Simulation summary

Crystal  Space group  System  Functional  Remark  Result
Al  Fm-3m, No. 225  freestanding [111]-oriented nanowire, 0.45 nm in diameter,, longitudinal transport at 300 K, 7 atoms per period  PBEsol on rescaled r²SCAN geometries  not checked against measurements  ballistic conductance (Fermi level shifted by -0.2 eV) 2.00 G₀; ballistic conductance (Fermi level shifted by -0.1 eV) 2.00 G₀; ballistic conductance (Fermi level shifted by +0.1 eV) 2.11 G₀; ballistic conductance (Fermi level shifted by +0.2 eV) 2.74 G₀
NTa  P-6m2, No. 187  freestanding [2-1-10]-oriented nanowire, 0.43 nm in diameter,, longitudinal transport at 300 K, one 4-atom Ta2N2 unit per period  PBEsol on rescaled r²SCAN geometries  not checked against measurements  ballistic conductance 1.67 G₀; ballistic conductance per cross-sectional area 0.888 ×10¹⁵ S/m²; ratio to the bulk's ballistic conductance per area 19.1; ratio to the bulk's conductivity (at the same constant relaxation time) 26.7; share of the ballistic conductance in the better-conducting spin channel 90 %
Co  P6_3/mmc, No. 194  freestanding [10-10]-oriented nanowire, 0.93 nm in diameter,, longitudinal transport at 300 K, 28 atoms per period  PBEsol  not checked against measurements  ballistic conductance 7.89 G₀; ballistic conductance per cross-sectional area 0.898 ×10¹⁵ S/m²; ratio to the bulk's ballistic conductance per area 0.826; ratio to the bulk's conductivity (at the same constant relaxation time) 0.792; share of the ballistic conductance in the majority spin channel 51 %
Si2V  P6_222, No. 180  freestanding [2-1-10]-oriented nanowire, 0.79 nm in diameter,, longitudinal transport at 300 K, one 18-atom V6Si12 unit per period  RPBE on rescaled r²SCAN geometries  not checked against measurements; partly reconstructed from the ideal cut; functionals differ widely on its moments; very sensitive to the Fermi level  ballistic conductance (Fermi level shifted by -0.2 eV) 4.48 G₀; ballistic conductance (Fermi level shifted by -0.1 eV) 4.39 G₀; ballistic conductance (Fermi level shifted by +0.1 eV) 2.20 G₀; ballistic conductance (Fermi level shifted by +0.2 eV) 1.59 G₀
Nb  Im-3m, No. 229  freestanding [100]-oriented nanowire, 0.79 nm in diameter,, longitudinal transport at 300 K, 9 atoms per period  PBEsol + non-self-consistent spin-orbit coupling on rescaled r²SCAN geometries  not checked against measurements; functionals differ widely on its moments; the k-mesh may miscount a channel; run without spin, though it may be magnetic  ballistic conductance 15.7 G₀; ballistic conductance per cross-sectional area 2.50 ×10¹⁵ S/m²; ratio to the bulk's ballistic conductance per area 1.27; ratio to the bulk's conductivity (at the same constant relaxation time) 0.846
AlTi  P4/mmm, No. 123  freestanding [110]-oriented nanowire, 0.6 nm in diameter,, indices of the four-atom cell, 5 atoms per repeat, as Al3Ti2, 300 K, current along the wire  PBEsol on rescaled r²SCAN geometries  not checked against measurements  ballistic conductance 3.55 G₀; ballistic conductance per cross-sectional area 0.973 ×10¹⁵ S/m²; ratio to the bulk's ballistic conductance per area 1.10; ratio to the bulk's conductivity (at the same constant relaxation time) 1.07; share of the ballistic conductance in the majority spin channel 49 %
PTa  I4_1md, No. 109  freestanding [100]-oriented nanowire, 0.6 nm in diameter,, longitudinal transport at 300 K, one 6-atom Ta3P3 unit per period  r2SCAN  not checked against measurements  ballistic conductance 5.00 G₀; ballistic conductance per cross-sectional area 1.36 ×10¹⁵ S/m²; ratio to the bulk's ballistic conductance per area 26.7; ratio to the bulk's conductivity (at the same constant relaxation time) 28.2
Si2W  I4/mmm, No. 139  freestanding [100]-oriented nanowire, 1.06 nm in diameter,, longitudinal transport at 300 K, one 21-atom W7Si14 unit per period  PBEsol on rescaled r²SCAN geometries  not checked against measurements; functionals differ widely on its moments; its moments gain little, and may vanish with more k-points  ballistic conductance (Fermi level shifted by -0.2 eV) 6.88 G₀; ballistic conductance (Fermi level shifted by -0.1 eV) 6.16 G₀; ballistic conductance (Fermi level shifted by +0.1 eV) 4.50 G₀; ballistic conductance (Fermi level shifted by +0.2 eV) 6.72 G₀
Mo  Im-3m, No. 229  freestanding [110]-oriented nanowire, 1.27 nm in diameter,, longitudinal transport at 300 K, 36 atoms per period  r2SCAN  not checked against measurements; the k-mesh may miscount a channel  ballistic conductance (Fermi level shifted by -0.2 eV) 7.85 G₀; ballistic conductance (Fermi level shifted by -0.1 eV) 9.40 G₀; ballistic conductance (Fermi level shifted by +0.1 eV) 12.6 G₀; ballistic conductance (Fermi level shifted by +0.2 eV) 11.0 G₀
Os  P63/mmc  free-standing 0.63 nm diameter [2-1-10] nanowire, 6 atoms per repeat, 300 K, current along the wire  r2SCAN  not checked against measurements; its moments are unsure; another spin state competes  ballistic conductance 4.74 G₀; ballistic conductance per cross-sectional area 1.20 ×10¹⁵ S/m²; ratio to the bulk's ballistic conductance per area 1.02; ratio to the bulk's conductivity (at the same constant relaxation time) 0.455
Au  Fm-3m, No. 225  freestanding [110]-oriented nanowire, 1.33 nm in diameter,, longitudinal transport at 300 K, 23 atoms per period  RPBE on rescaled r²SCAN geometries  not checked against measurements  ballistic conductance 16.9 G₀; ballistic conductance per cross-sectional area 0.913 ×10¹⁵ S/m²; ratio to the bulk's ballistic conductance per area 1.05; ratio to the bulk's conductivity (at the same constant relaxation time) 1.02
NiSi  Pnma, No. 62  freestanding [100]-oriented nanowire, 1.19 nm in diameter,, longitudinal transport at 300 K, one 48-atom Ni24Si24 unit per period  RPBE on rescaled r²SCAN geometries  not checked against measurements  ballistic conductance 4.42 G₀; ballistic conductance per cross-sectional area 0.297 ×10¹⁵ S/m²; ratio to the bulk's ballistic conductance per area 0.467; ratio to the bulk's conductivity (at the same constant relaxation time) 0.192
Pt  Fm-3m, No. 225  freestanding [100]-oriented nanowire, 1.25 nm in diameter,, longitudinal transport at 300 K, 32 atoms per period  r²SCAN on rescaled PBEsol geometries  not checked against measurements  ballistic conductance 20.1 G₀; ballistic conductance per cross-sectional area 1.25 ×10¹⁵ S/m²; ratio to the bulk's ballistic conductance per area 0.606; ratio to the bulk's conductivity (at the same constant relaxation time) 0.296
Ru  P6_3/mmc, No. 194  freestanding [10-10]-oriented nanowire, 0.47 nm in diameter,, longitudinal transport at 300 K, 6 atoms per period  RPBE on rescaled r²SCAN geometries  not checked against measurements  ballistic conductance (Fermi level shifted by -0.2 eV) 3.15 G₀; ballistic conductance (Fermi level shifted by -0.1 eV) 2.48 G₀; ballistic conductance (Fermi level shifted by +0.1 eV) 3.17 G₀; ballistic conductance (Fermi level shifted by +0.2 eV) 2.85 G₀
Ta  Im-3m, No. 229  freestanding [111]-oriented nanowire, 0.49 nm in diameter,, longitudinal transport at 300 K, 3 atoms per period  PBEsol + non-self-consistent spin-orbit coupling on rescaled r²SCAN geometries  not checked against measurements; functionals differ widely on its moments; run without spin, though it may be magnetic  ballistic conductance 3.29 G₀; ballistic conductance per cross-sectional area 1.36 ×10¹⁵ S/m²; ratio to the bulk's ballistic conductance per area 0.752; ratio to the bulk's conductivity (at the same constant relaxation time) 0.717
AsTa  I4_1md, No. 109  freestanding [110]-oriented nanowire, 0.6 nm in diameter,, longitudinal transport at 300 K, one 8-atom Ta4As4 unit per period  PBEsol on rescaled r²SCAN geometries  not checked against measurements; partly reconstructed from the ideal cut  ballistic conductance (Fermi level shifted by -0.2 eV) 3.04 G₀; ballistic conductance (Fermi level shifted by -0.1 eV) 3.00 G₀; ballistic conductance (Fermi level shifted by +0.1 eV) 2.99 G₀; ballistic conductance (Fermi level shifted by +0.2 eV) 2.81 G₀
RhSi  P2_13, No. 198  freestanding [110]-oriented nanowire, 1.16 nm in diameter,, longitudinal transport at 300 K, one 54-atom Rh27Si27 unit per period  r2SCAN  not checked against measurements  ballistic conductance (Fermi level shifted by -0.2 eV) 1.81 G₀; ballistic conductance (Fermi level shifted by -0.1 eV) 2.57 G₀; ballistic conductance (Fermi level shifted by +0.1 eV) 2.50 G₀; ballistic conductance (Fermi level shifted by +0.2 eV) 2.51 G₀
MoP  P-6m2, No. 187  freestanding [2-1-10]-oriented nanowire, 1.58 nm in diameter,, longitudinal transport at 300 K, one 44-atom Mo22P22 unit per period  r2SCAN  not checked against measurements; magnetic here, unlike the bulk, perhaps spuriously; functionals differ widely on its moments; the k-mesh may miscount a channel  ballistic conductance (Fermi level shifted by -0.2 eV) 10.0 G₀; ballistic conductance (Fermi level shifted by -0.1 eV) 10.9 G₀; ballistic conductance (Fermi level shifted by +0.1 eV) 11.3 G₀; ballistic conductance (Fermi level shifted by +0.2 eV) 10.7 G₀
Cu  Fm-3m, No. 225  freestanding [100]-oriented nanowire, 1.35 nm in diameter,, longitudinal transport at 300 K, 45 atoms per period  PBEsol on rescaled r²SCAN geometries  not checked against measurements  ballistic conductance 18.3 G₀; ballistic conductance per cross-sectional area 0.994 ×10¹⁵ S/m²; ratio to the bulk's ballistic conductance per area 0.889; ratio to the bulk's conductivity (at the same constant relaxation time) 0.748
IrSi  Pnma, No. 62  freestanding [100]-oriented nanowire, 0.62 nm in diameter,, longitudinal transport at 300 K, one 12-atom Ir6Si6 unit per period  r2SCAN  not checked against measurements; magnetic here, unlike the bulk, perhaps spuriously; functionals differ widely on its moments  ballistic conductance 2.00 G₀; ballistic conductance per cross-sectional area 0.506 ×10¹⁵ S/m²; ratio to the bulk's ballistic conductance per area 2.69; ratio to the bulk's conductivity (at the same constant relaxation time) 4.56; share of the ballistic conductance in the majority spin channel 26 %
AlMo3  Pm-3n, No. 223  freestanding [100]-oriented nanowire, 0.79 nm in diameter,, longitudinal transport at 300 K, one 16-atom Al4Mo12 unit per period  RPBE on rescaled r²SCAN geometries  not checked against measurements  ballistic conductance (Fermi level shifted by -0.2 eV) 5.31 G₀; ballistic conductance (Fermi level shifted by -0.1 eV) 6.18 G₀; ballistic conductance (Fermi level shifted by +0.1 eV) 7.05 G₀; ballistic conductance (Fermi level shifted by +0.2 eV) 6.20 G₀
NbP  I4_1md, No. 109  freestanding [100]-oriented nanowire, 0.61 nm in diameter,, longitudinal transport at 300 K, one 6-atom Nb3P3 unit per period  PBEsol + non-self-consistent spin-orbit coupling on rescaled r²SCAN geometries  not checked against measurements  ballistic conductance 4.91 G₀; ballistic conductance per cross-sectional area 1.34 ×10¹⁵ S/m²; ratio to the bulk's ballistic conductance per area 23.1; ratio to the bulk's conductivity (at the same constant relaxation time) 27.4
ZrN  Fm-3m  free-standing 0.63 nm diameter [100] nanowire, 12 atoms per repeat, as Zr6N6, 300 K, current along the wire  PBEsol on rescaled r²SCAN geometries  not checked against measurements  ballistic conductance 4.00 G₀; ballistic conductance per cross-sectional area 0.997 ×10¹⁵ S/m²; ratio to the bulk's ballistic conductance per area 0.941; ratio to the bulk's conductivity (at the same constant relaxation time) 0.719
Al2Cu  I4/mcm, No. 140  freestanding [110]-oriented nanowire, 0.95 nm in diameter,, longitudinal transport at 300 K, one 42-atom Al28Cu14 unit per period  r2SCAN  not checked against measurements  ballistic conductance (Fermi level shifted by -0.2 eV) 3.72 G₀; ballistic conductance (Fermi level shifted by -0.1 eV) 4.37 G₀; ballistic conductance (Fermi level shifted by +0.1 eV) 4.03 G₀; ballistic conductance (Fermi level shifted by +0.2 eV) 3.37 G₀
NTi  Fm-3m, No. 225  freestanding [111]-oriented nanowire, 0.63 nm in diameter,, longitudinal transport at 300 K, one 24-atom Ti12N12 unit per period  RPBE on rescaled r²SCAN geometries  not checked against measurements  ballistic conductance 2.64 G₀; ballistic conductance per cross-sectional area 0.647 ×10¹⁵ S/m²; ratio to the bulk's ballistic conductance per area 0.501; ratio to the bulk's conductivity (at the same constant relaxation time) 0.218; share of the ballistic conductance in the majority spin channel 44 %
Al3Sc  Pm-3m, No. 221  freestanding [100]-oriented nanowire, 1.3 nm in diameter,, longitudinal transport at 300 K, one 32-atom Al24Sc8 unit per period  r2SCAN  not checked against measurements  ballistic conductance (Fermi level shifted by -0.2 eV) 8.91 G₀; ballistic conductance (Fermi level shifted by -0.1 eV) 7.88 G₀; ballistic conductance (Fermi level shifted by +0.1 eV) 6.45 G₀; ballistic conductance (Fermi level shifted by +0.2 eV) 6.96 G₀
AlNi  Pm-3m, No. 221  freestanding [100]-oriented nanowire, 0.79 nm in diameter,, longitudinal transport at 300 K, one 12-atom Al6Ni6 unit per period  PBEsol on rescaled r²SCAN geometries  not checked against measurements; functionals differ widely on its moments; its moments gain little, and may vanish with more k-points  ballistic conductance 6.88 G₀; ballistic conductance per cross-sectional area 1.08 ×10¹⁵ S/m²; ratio to the bulk's ballistic conductance per area 1.09; ratio to the bulk's conductivity (at the same constant relaxation time) 0.613
CoAl  Pm-3m  free-standing 0.84 nm diameter [111] nanowire, 24 atoms per repeat, as Al12Co12, 300 K, current along the wire  PBEsol  not checked against measurements  ballistic conductance (Fermi level shifted by -0.2 eV) 5.06 G₀; ballistic conductance (Fermi level shifted by -0.1 eV) 7.00 G₀; ballistic conductance (Fermi level shifted by +0.1 eV) 4.95 G₀; ballistic conductance (Fermi level shifted by +0.2 eV) 5.13 G₀
NbSi2  P6_222, No. 180  freestanding [0001]-oriented nanowire, 0.65 nm in diameter,, longitudinal transport at 300 K, one 15-atom Nb5Si10 unit per period  PBEsol on rescaled r²SCAN geometries  not checked against measurements; partly reconstructed from the ideal cut  ballistic conductance (Fermi level shifted by -0.2 eV) 2.67 G₀; ballistic conductance (Fermi level shifted by -0.1 eV) 2.94 G₀; ballistic conductance (Fermi level shifted by +0.1 eV) 3.00 G₀; ballistic conductance (Fermi level shifted by +0.2 eV) 2.17 G₀
Ag  Fm-3m, No. 225  freestanding [110]-oriented nanowire, 2.04 nm in diameter,, longitudinal transport at 300 K, 55 atoms per period  r2SCAN  not checked against measurements; the k-mesh may miscount a channel  ballistic conductance 37.6 G₀; ballistic conductance per cross-sectional area 0.889 ×10¹⁵ S/m²; ratio to the bulk's ballistic conductance per area 0.980; ratio to the bulk's conductivity (at the same constant relaxation time) 0.885
AlIr  Pm-3m, No. 221  freestanding [111]-oriented nanowire, 0.44 nm in diameter,, longitudinal transport at 300 K, one 6-atom Al3Ir3 unit per period  r2SCAN  not checked against measurements; magnetic here, unlike the bulk, perhaps spuriously  ballistic conductance (Fermi level shifted by -0.2 eV) 1.64 G₀; ballistic conductance (Fermi level shifted by -0.1 eV) 1.71 G₀; ballistic conductance (Fermi level shifted by +0.1 eV) 2.70 G₀; ballistic conductance (Fermi level shifted by +0.2 eV) 2.60 G₀
AlPt  P2_13, No. 198  freestanding [110]-oriented nanowire, 0.46 nm in diameter,, longitudinal transport at 300 K, one 8-atom Al4Pt4 unit per period  RPBE on rescaled r²SCAN geometries  not checked against measurements; partly reconstructed from the ideal cut; gapped, so only thermal carriers conduct and the value is very unsure  ballistic conductance 0.0175 G₀; ballistic conductance per cross-sectional area 0.0078 ×10¹⁵ S/m²; ratio to the bulk's ballistic conductance per area 0.0347; ratio to the bulk's conductivity (at the same constant relaxation time) 0.0184